{"formula": "Ba2CoMnO6", "sg": "C2/m", "xc": "r²SCAN+U", "mean atomic volume [Å³ per atom]": 13}
{"formula": "Cs2MnO3", "sg": "I212121", "xc": "r²SCAN+U", "mean atomic volume [Å³ per atom]": 19}